Computed values

Calculations on a pseudomorphic Zn film on monolayer WS2 with r²SCAN+rVV10 (remark: this method missed its lab check on wetting) yield an incremental formation energy per atom of layer 1 vs. unstrained bulk metal (negative values indicate wetting) of 0.98 eV, a formation energy per atom of monolayer 2 relative to the unstrained bulk metal of 0.27 eV, a formation energy per atom of monolayer 3 relative to the unstrained bulk metal of 0.21 eV, an areal energy cost of depositing the first monolayer from the bulk metal (negative if favorable) of 1.81 J/m^2 and a −E_ads per atom for the first monolayer, relative to free atoms (positive = bound) of 0.70 eV.

Calculations on an O atom (bonded to 4 In; 2.76 Å from the defect) at an O vacancy holding one H (charge +1; as H on metal; the missing O was bonded to 4 In; nearest metals In at 2.0 Å, In at 2.5 Å, In at 2.6 Å, In at 3.0 Å and In at 3.7 Å) in amorphous-phase In2O3 with r²SCAN (remark: such values missed their lab check; a learned potential made the glass) yield a ¹⁷O quadrupole coupling constant (C_Q) of 3.45 MHz and a quadrupolar asymmetry parameter ηQ of 0.62.

With r²SCAN+rVV10, we obtain for the etch step (*Si)(*SiH)2SiH + H2O(g) → (*SiH)2SiH(OH) + *SiH (H2O breaking the Si-Si back bond) on H-covered Si(110) with one adatom bound to each topmost Si (1.25 nm² cell) a Si-O distance at the transition state (a bond that the reaction forms) of 1.86 Å, a Si-H distance at the transition state (a bond that the reaction forms) of 2.22 Å, an oxygen–hydrogen separation in the transition state for the bond that breaks of 1.01 angstrom and a TS bond distance of the Si–Si bond cleaved in the reaction of 3.12 angstrom.

Calculations on the dissociative attachment process e + LaCl2Br → Br + LaCl2⁻ in the gas phase with PBE0-D3(BJ)//ωB97X-D3(BJ) (remark: not checked against measurements) yield a 0 K thermochemical limit for the reaction of 3.51 eV.

With rev-vdW-DF2//r²SCAN+rVV10, we obtain for the reaction Mo(C6H6)2 → C12H11Mo* + H* (by C-H scission) at a full inhibitor layer of (dimethylamino)trimethylsilane (bound by SiMe3(NMe2) → SiC5H14N* + ½ H2; 2.0 per nm²), less one molecule per cell, on bare W(110) (1.48 nm² cell) (remark: not checked against measurements; a structure isn't fully relaxed) an ETS relative to the separated reactants of -2.92 eV, a shift of the transition-state energy by the inhibitor, inhibited less uninhibited surface, each at its best site of 0.27 eV and an energy change of reaction from isolated reactants to adsorbed products of -3.45 eV.

Calculations on one fluorine atom introduced into the amorphous Ti35Si22N43 structure (in one cell, at the most stable site, with nearby atoms Ti 1.99, Ti 2.10, N 2.69 Å away) with r²SCAN (remark: a learned potential made the glass) yield a F vib. freq. (lowest of 3, fixed host) of 123 cm⁻¹, a middle of the three F normal-mode frequencies in a rigid host of 275 cm⁻¹ and a highest of the three F vibrational frequencies with host atoms fixed of 352 cm⁻¹.

Calculations on dissociative electron ionisation of an isolated Mo(CO)(NH3) molecule into Mo(CO)⁺, neutral NH3 and 2 outgoing electrons with r²SCAN-D4//ωB97X-D3(BJ) (remark: not checked against measurements) yield a 0 K thermochemical limit for the reaction of 7.78 eV.

Calculations on a 5-layer stack of WSe2 in AbA BaB CbC BaB AbA stacking (sites lettered from the bottom, anions in capitals) with r²SCAN+rVV10 (remark: not checked against measurements) yield a difference in mean electrostatic potential at the atomic sites (layer 5 minus layer 4, counted from the bottom) of -7.9 mV and a number of electrons transferred per unit area from layer 4 to layer 5 above it of 0.08 ×10¹² cm⁻².

With PBE0-D3(BJ)//ωB97X-D3(BJ), we obtain for the gas-phase dissociative ionization e⁻ + Zn(NMe2) → Zn + NMe2⁺ + 2 e⁻ (remark: not checked against measurements; a ground state's spin is unsure; the ion is taken intact, though it has a lower isomer) a 0 K thermochemical limit for the reaction of 9.05 eV.

With transition-state theory on rev-vdW-DF2//r²SCAN+rVV10, we obtain for (1,3-cyclohexadiene)(p-cymene)ruthenium adsorbed on a full inhibitor layer of butanethiol (bound by BuSH → C4H9S* + ½ H2; 5.7 per nm²), less one molecule per cell, on bare ruthenium(0001) (1.57 nm² cell, gas at 10 Pa) (remark: not checked against measurements; with estimated vibrations) a log10 θeq of the intact molecule at 250 °C, neglecting reactions of -8.9.

With HSE06 ΔSCF, we obtain for an O atom (bonded to 1 H at 0.96 Å and 1 Si at 1.60 Å with an angle of 119°; 4.8 Å from the defect's centre; 3.5 Å into the amorphous SiO2 from the interface at the Si face (0001) of 4H-SiC) at an O vacancy (charge 0; 3.8 Å into the amorphous SiO2 from the interface at the C face (000-1) of 4H-SiC) in a stack of SiO2/4H-SiC (polar faces) (remark: atoms' shifts narrowly missed their lab check; one small model of the interface) an O 1s CLS vs. the same atom with the defect absent of 0.13 eV.

With B2GP-PLYP-D3(BJ)//ωB97X-D3(BJ), we obtain for the gas-phase dissociative electron attachment e⁻ + SbEt3 → SbEt2⁻ + C2H5 (remark: not checked against measurements) a 0 K thermochemical limit for the reaction of 1.39 eV.

With optB88-vdW//r²SCAN+rVV10, we obtain for the reaction O-H* + MoOF4 → O-MoOF3* + HF at a full inhibitor layer of aniline (bound by aniline + OH* → C6H6N* + H2O; 4.5 per nm²), less one molecule per cell, on amorphous Al2O3 with 7.2 OH/nm² (1.11 nm² cell) (remark: not checked against measurements; one patch of a glass that a learned potential made; other bonds change too; the slab has a lower form) a ΔEr for non-interacting reactants going to non-interacting products of -0.41 eV.

With GGA-PBEsol, we obtain for the densely packed step exposing a triangular microfacet (step B) on the (111) facet of nickel disilicide (fluorite structure, unreconstructed, terrace ending in a whole Si-Ni-Si layer, one layer high, from the vicinal (553) surface with terraces 14.3 Å wide, lowest-energy edge termination in PBEsol at midway chemical potentials, whose least coordinated atom is Ni with 6 neighbours, stoichiometric, mean over the Si atoms with 7 neighbours within 2.80 Å) an outward displacement from the bulk position normal to the vicinal surface of -0.02 angstrom and an average bond length change relative to bulk of -0.9 %.

With r²SCAN+rVV10, we obtain for a freestanding (100)-oriented rutile SnO2 (P42/mnm) film 6 cation layers thick (at -2% biaxial strain, bare) (remark: not checked against measurements) a mean bond length in cation plane 1 from each surface, averaged over both sides of 2.035 angstrom, a mean bond length in cation plane 2 from each surface, averaged over both sides of 2.052 angstrom and a mean bond length in cation plane 3 from each surface, averaged over both sides of 2.052 angstrom.

Calculations on interstitial H next to interstitial O in monoclinic HfO2 (P21/c) (charge -1, atom: O with 3 Hf at 2.08 to 2.11 Å and 3 O at 2.29 to 2.61 Å, 2.3 Å from the defect) with r²SCAN ΔSCF (remark: such values missed their lab check) yield a ΔEB(O 1s) relative to the same site in the perfect lattice of -0.75 eV, a ΔEB(O 1s) relative to the perfect-crystal O site average of -0.99 eV, an initial-state O 1s binding-energy shift with respect to the corresponding site in the pristine crystal of -0.67 eV and a final-state contribution to the O 1s core-level shift relative to the same site in the perfect crystal of -0.08 eV.

With harmonic transition-state theory on r²SCAN+rVV10//rev-vdW-DF2, we obtain for the H-transfer step from adsorbed CH2CHCH2 to the Ir(111) surface, CH2CHCH2* → CH2CCH2* + H* (remark: the same calculation in rev-vdW-DF2 missed its lab check on barriers) a log10 of the forward rate coefficient in s⁻¹ at 200 °C of 10.1, a log10 of the forward rate coefficient in s⁻¹ at 300 °C of 10.6, a log10 of the forward rate coefficient in s⁻¹ at 400 °C of 10.9 and a log10 of the backward rate constant in site⁻¹ s⁻¹ at 300 °C and unit coverages of 8.8.

With RPBE, we obtain for HCHO adsorbed on the clean Mo(110) surface (coverage 0.89 per nm², intact) a closest bonding distance of adsorbate O to surface Mo of 2.10 angstrom.

Calculations on substitutional N on the O site in amorphous In-Ga-O (In:Ga = 2:1) (at an O site originally bonded to Ga at 1.87 Å, Ga at 1.89 Å, In at 2.41 Å, In at 2.47 Å, Fermi level at the conduction band minimum, against ½N2 and ½O2) with HSE06 (relaxed in HSE06) (remark: a learned potential made the glass; not checked against measurements, and a related check on crystals missed; one site in one model; a lower form of another sort isn't counted) yield an E^f (q = 0) of 4.65 eV.

Calculations on Al on Ga's site with added F near the interface of amorphous Al2O3 on amorphous InGaZnO4 (2.2 Å into the amorphous InGaZnO4 from interface 1) with HSE (remark: one site in one model) yield a net spin polarization N↑ − N↓ in charge state +1 of 0.00 Bohr magnetons.

With RPBE//rev-vdW-DF2, we obtain for *SiHI3 → *SiI3 + *H on CoSi2(111) (Si-terminated) (remark: the saddle is mainly another motion than the bond's breaking) a transition-state level on the energy profile, with the gas-phase reactant as zero of 0.75 eV.

Calculations on the band of the bend of OH bonded to two Sr (mixed with the skeletal bend at OH bonded to two Sr and Ti; 5 modes per cell) on hydroxylated tetragonal SrTiO3(001), SrO-ended, with 3.3 OH that bridge two Sr and 3.3 lattice OH per nm² (1.2 nm² cell) with r²SCAN+rVV10 (remark: not checked against measurements; the real surface's full reconstruction is left out) yield an absolute IR intensity A per cell (E-field perpendicular to the surface) of 0.1 km/mol.

Calculations on a Zn atom (bonded to 4 O; 3.08 Å from the defect) at an O vacancy holding one H (charge +1; as H on metal; the missing O was bonded to 1 Ga and 3 Zn; nearest metals Ga at 1.8 Å, Zn at 1.9 Å, Zn at 2.9 Å, Zn at 3.1 Å and Ga at 3.3 Å) in amorphous InGaZnO4 generated with a cooling rate of 3 K/ps with r²SCAN (remark: not checked against measurements; a learned potential made the glass; includes a lasting rearrangement of the glass; without the cell's charged background, about 0.2 eV higher per unit of positive charge; with the core hole its sign may differ) yield an initial-state chemical shift of the Zn 1s binding energy from its mean in the defect-free film of 0.27 eV and an initial-state ΔBE(Zn 1s) vs. the same atom without the defect of 0.19 eV.

With scalar-relativistic r²SCAN, we obtain for a free pair of neutral manganese and zirconium atoms (lowest electronic state found, the interaction energy over the bare nuclei's repulsion) (remark: not checked against measurements) a screening function φ(0.25 Å) of 0.178, a screening function φ(0.3 Å) of 0.141, a screening function φ(0.35 Å) of 0.109, a screening function φ(0.4 Å) of 0.0867, a screening function φ(0.45 Å) of 0.0701 and a screening function φ(0.5 Å) of 0.0570.

With DFT-LDA, we obtain for Nb/N co-doped SrHfO3 perovskite (1 Nb replacing Hf and 1 N replacing O per 8 f.u.) (lowest arrangement found, stress-free, space group P1, pseudocubic axes a ≤ b ≤ c, single domain at 0 K and fixed strain) (remark: not checked against measurements; the cell is polar, so this may be a frozen ferroelectric's response) an a-axis large-signal dielectric constant κ for a ±1 MV/cm field swing of 33.3, an induced polarization along the a axis at E = 1 MV/cm of 2.86 μC/cm² and a stored energy density at 1 MV/cm along a of 1.43 J/cm³.

With r²SCAN, we obtain for substitutional F on the O site in amorphous Ga-Zn-O (Ga:Zn = 1:2) (charge -1, as a fluoride ion, with two electrons trapped near it, with F bonded to Ga at 1.93 Å, Zn at 2.13 Å, Zn at 2.32 Å) (remark: a learned potential made the glass) an ω_max of the defect (harmonic, host fixed) of 412 cm⁻¹ and a Bader partial charge on that fluorine of -0.81 e.

Calculations on the gas-phase DEA reaction POCl3 + e⁻ → PCl3 + O⁻ with PBE0-D3(BJ)//ωB97X-D3(BJ) (remark: not checked against measurements) yield a 0 K thermochemical limit for the reaction of 3.78 eV.

Calculations on the tetragonal polymorph of ZrO2 (P42/nmc) with 6.25% of its cation sites taken by La and 3.12% by Mo (stress-free, one quasi-random Zr29La2MoO64 cell) with r²SCAN+rVV10 yield a Bader charge of La (average) of 2.16 e, a Bader charge of Zr (average) of 2.69 e, a Bader charge of Mo (average) of 2.81 e and a Bader charge of O (average) of -1.33 e.

With ωB97M(2)//PBE0-D3(BJ), we obtain for the gas-phase reaction IrCp(cod) + NH3 → Ir(NH2)(cod) + CpH (cod: 1,5-cyclooctadiene) (remark: not checked against measurements; a species has a lower, rearranged form) a heat of reaction at 298 K (ΔH, negative if exothermic) of 250.2 kJ/mol.

With a collision-limit estimate on ωB97M(2)//PBE0-D3(BJ), we obtain for the gas-phase reaction Pb(NH2)2 → Pb(NH2) + NH2 (remark: not checked against measurements) a maximum possible log10 k∞ at 200 °C, k∞ in s⁻¹ of -11.2, a maximum possible log10 k∞ at 300 °C, k∞ in s⁻¹ of -6.3 and a maximum possible log10 k∞ at 400 °C, k∞ in s⁻¹ of -2.8.

With LAK on r²SCAN geometries, we obtain for a 3C-SiC crystal (F-43m) with 3.0×10²¹ gallium atoms per cubic centimeter incorporated on 6.25% of its silicon sites (periodic array of neutral dopants, at the undoped r2SCAN lattice, no spin-orbit coupling) (remark: not checked against measurements) a spectral weight retained by the unfolded band at EF of 70 %, a contribution of gallium orbitals to the band on the Fermi surface (FS) of 8.2 % and a projected weight of the undoped band on the atom to be replaced, at the Fermi surface of 1.8 %.

With r²SCAN with half a core hole, we obtain for an O atom (neighbours Zn at 1.88 Å (which has 4 O), In at 2.15 Å (5 O), In at 2.19 Å (5 O)) in amorphous oxide with a metal composition of In:Ga:Zn = 2:1:1 (defect-free, quenched sample 4, 1 eV broadening, energy scale calibrated to ZnO's measured peak) (remark: not checked against measurements; a learned potential made the glass) an absolute height of the 1st of 3 peaks in the oxygen K-edge absorption spectrum of 1.19 Mb, a X-ray absorption cross-section σ at the 2nd of 3 O K-edge peaks of 0.76 Mb and a σ_abs at the 3rd of 3 O K-edge peaks of 0.63 Mb.